Mg$_4$Pd$_4$Pt$_5$ (space group #87) by r2SCAN → intensity reflection coefficient at 450 nm 59 %, intensity reflection coefficient at 550 nm 65 %, intensity reflection coefficient at 633 nm 66 %, intensity reflection coefficient at 650 nm 66 %
CuAu (space group Imma) by r2SCAN → intensity reflection coefficient at 450 nm 52 %, intensity reflection coefficient at 550 nm 63 %, intensity reflection coefficient at 633 nm 70 %, intensity reflection coefficient at 650 nm 73 %